- fcc-Cu(111)/bcc-W(110) (4 ML)/fcc-Cu(111) junction, layers named in order from the bottom, domain matching 9:7:9 in surface cells, strain within 1.7%, close-packed rows offset in azimuth by 7° then 7° relative to the preceding layer, one lead twinned relative to the other: RPBE (remark: the same calculation in r2SCAN missed its lab check; an idealized interface) work of adhesion (between the W and the upper Cu) 3.09 J/m²